Computed values

crystal, space group, system, method, remark, result
GeNi3Rh4, I4/mmm, "(100) facet, 7.6 Å film", r²SCAN, doubtful, workfunction 4.88 eV
CaSc4Zn5, P4/mmm, "(110) surface, 7.1 Å film", r²SCAN, -, mean NN distance 2.856 Å; film thickness t from the outermost nuclear positions 5.677 Å; minimum interatomic distance 2.783 Å